First-principles data

At the HSE06 ΔSCF on r2SCAN+rVV10 geometries level, a Si atom (in SiH3; bonded to 3 H, and to Si of the surface) of reacted Si2H6 (split into SiH3 (on Si) and ClH3Si (with Cl from the slab, with no bond to the surface)) on Cl-capped Si(111) with Cl bonded 1:1 to the top-layer Si atoms (coverage = 0.87/nm2) (remark: its lab check passed, but had no case like this; other products may be lower) shows a core-level Si 2p3/2 binding energy (from the vacuum level of the adsorbate-free surface, calibrated to one measured line) of 105.25 eV and a core-level Si 2p3/2 binding-energy shift (relative to the substrate's own line) of 0.02 eV. At the HSE06 ΔSCF on r2SCAN+rVV10 geometries level, a surface Si atom (bonded to 3 N, and to O of the adsorbate; 0.2 Å below the adsorbate-free surface's top heavy atom; one of 2 alike) beside intact adsorbed dicobalt hexacarbonyl tert-butylacetylene on bare (0001) face of beta-Si3N4 (coverage = 0.67/nm2) (remark: its lab check passed, but had no case like this; the surface is metastable, as it has a lower form; partly dissociated, with a bond stretched by over 18%; at best metastable, as a reacted form is lower; a bond of the surface opens) shows a core-level Si 2p3/2 binding energy (from the vacuum level of the adsorbate-free surface, calibrated to one measured line) of 106.61 eV and a core-level Si 2p3/2 binding-energy shift (relative to the substrate's own line) of -0.20 eV. According to HSE06 ΔSCF on r2SCAN+rVV10 geometries, a surface Si atom (bonded to O and 2 C, and to O of the adsorbate; 1.5 Å below the adsorbate-free surface's top heavy atom) beside reacted 2,2,6,6-tetramethyl-3,5-heptanedione (enol) (turned into C12H23O2 (with CH3 from the slab, on Si)) on amorphous SiO2 with 2.1 OSiMe3 and 2.1 OH per nm² (coverage 0.69 per nm²) (remark: its lab check passed, but had no case like this; one small patch, and a learned potential made the glass; the surface is metastable, as it has a lower form; other products may be lower) has a core-level Si 2p3/2 binding energy (from the vacuum level of the adsorbate-free surface, calibrated to one measured line) of 106.26 eV and a core-level Si 2p3/2 binding-energy shift (relative to the substrate's own line) of -2.17 eV. At the r2SCAN ΔSCF on r2SCAN+rVV10 geometries level, a surface Si atom (bonded to Si and 2 Ge, and to C of the adsorbate; 1.5 Å below the adsorbate-free surface's top heavy atom) beside reacted AlEt3 (split into C4H11AlO (with OH from the slab, with no bond to the surface) and C2H5 (on Si)) on (OH + H)/Si0.5Ge0.5(100) (Si–OH and Ge–H on each dimer, alternate sides of the row) (coverage = 0.82/nm2) (remark: its lab check passed, but had no case like this; one random arrangement of the alloy; other products may be lower) shows a core-level Si 2p3/2 binding energy (from the vacuum level of the adsorbate-free surface, calibrated to one measured line) of 103.89 eV, a core-level Si 2p3/2 binding-energy shift (relative to the substrate's own line) of 0.26 eV, an initial-state part of the Si 2p3/2 shift (relative to the substrate's own line) of 0.08 eV and a final-state (screening) part of the Si 2p3/2 shift (relative to the substrate's own line) of 0.18 eV.